Formula, Space group, System, Method, Remark, Result
PtIrMn6, "P-6m2, hexagonal", +0.5% isotropic strain within the (0001) plane, DFT-r2SCAN, doubtful: it includes the strain energy of another functional's geometry, strain energy Es 4.145 meV atom⁻¹
AlGaIn2Sb4, "Fmm2, orthorhombic", -0.75% isotropic strain within the (001) plane, MACE-MPA-0+D3(BJ) (machine-learned potential), -, "strain energy Es 0.609 meV atom⁻¹; average in-plane normal stress (+ tensile, − compressive) -0.414 GPa"
rock-salt CsCl, Fm-3m, +1% biaxial strain in the (001) plane, PBEsol+SOC, -, "strain energy Es 0.689 meV atom⁻¹; average in-plane normal stress (+ tensile, − compressive) 0.353 GPa"
In3Ag7, "P3m1, trigonal", -0.8% axial strain in the [0001] direction, DFT-PBE, "doubtful: the k-mesh, or the interpolation on it, may be too coarse", "strain energy Es 0.427 meV atom⁻¹; uniaxial stress (+ tensile, − compressive) -0.581 GPa"
rock-salt lithium chloride, "Fm-3m, cubic", +1% axial strain in the [111] direction, PET-MAD-S 1.6 (machine-learned potential), -, "strain energy Es 0.334 meV atom⁻¹; uniaxial stress (+ tensile, − compressive) 0.627 GPa"
La2Sr3K2O7, "Immm, orthorhombic", +1.2% axial strain in the [100] direction, PET-OMAD-S (machine-learned potential), -, "strain energy Es 1.154 meV atom⁻¹; uniaxial stress (+ tensile, − compressive) 1.540 GPa"
HfSrCO, "R3m, rhombohedral", -1.6% isotropic strain within the (0001) plane, DFT-PBE, -, "strain energy Es 7.582 meV atom⁻¹; average in-plane normal stress (+ tensile, − compressive) -5.007 GPa"
Ru6LuYC4, "P6/mmm, hexagonal", +1.5% isotropic strain within the (0001) plane, SevenNet-l3i5 (machine-learned potential), -, "strain energy Es 7.562 meV atom⁻¹; average in-plane normal stress (+ tensile, − compressive) 6.380 GPa"